Computed values

An O atom (bonded to 1 In, 1 Ga and 1 Zn; 3.52 Å from the defect) at interstitial H (charge +1; as a hydroxyl; nearest metals Zn at 2.5 Å, Zn at 2.5 Å, In at 2.8 Å, Zn at 3.4 Å and In at 3.5 Å) in low-density amorphous InGaZnO$_{4}$ (5.53 g/cm³) was studied in r2SCAN meta-GGA (remark: not checked against measurements; a learned potential made the glass; without the cell's charged background, about 0.2 eV higher per unit of positive charge; with the core hole its sign may differ), where its O 1s binding energy shift in the initial-state approximation, relative to the O mean in the pristine film equals -0.10 eV and its initial-state O 1s core-level binding energy shift relative to the same atom in the defect-free structure equals 0.12 eV.